Computed values

crystal; symmetry; theory; result
orthorhombic CCr2SiY; #63; DFT-r2SCAN; "site magnetic moment (max.) 1.86 μ_B; μ0M 0.00 T; abs((N_↑ − N_↓)/(N_↑ + N_↓)) at EF 0.00 %; FM stabilisation energy against the most favourable competing order -227 meV per magnetic atom"
monoclinic NiO3SrZn; #12; r2SCAN+U; cell volume per atom 12 Å³/atom
monoclinic N3Zn5; #12; DFT-r2SCAN; E_f 0.0 eV/atom
orthorhombic AlLiO4Ti; #74; DFT-r2SCAN; E_f -3.1 eV/atom
monoclinic GaSi2V; #5; DFT-r2SCAN; cell volume per atom 14 Å³/atom
triclinic AlBBeO6Zr; #2; DFT-r2SCAN; E_f -3.2 eV/atom
trigonal BiCsO; #164; optB86b-vdW; cell volume per atom 33 Å³/atom
Ca5Si2; Pbam; DFT-r2SCAN; "theoretical density 2.03 g/cm³; atomization energy per atom 3.17 eV/atom; D(EF) 0.076 per eV per atom"
orthorhombic Ag2Cl4LiRb; #23; r2SCAN+rVV10; cell volume per atom 24 Å³/atom
monoclinic Fe11O24Ti4; #9; r2SCAN+U; cell volume per atom 11 Å³/atom
orthorhombic Co3Pd5; #65; DFT-r2SCAN; "theoretical density 10.72 g/cm³; atomization energy per atom 4.31 eV/atom"
Rb4PtC2I2; C2/m; r2SCAN+rVV10; cell volume per atom 38 Å³/atom
orthorhombic BiCGaO5; #62; r2SCAN+rVV10; calculated energy gap 4.2 eV
tetragonal Fe4GaMnO24Sc2Y8; #80; DFT-r2SCAN; energy of the lowest non-altermagnetic order relative to the lowest altermagnetic order -1.6 meV per magnetic atom
monoclinic Cu4O4Ta; #13; DFT-r2SCAN; cell volume per atom 13 Å³/atom
rhombohedral dibismuth tritelluride; #166; rev-vdW-DF2; net magnetization 0.0 μ_B/atom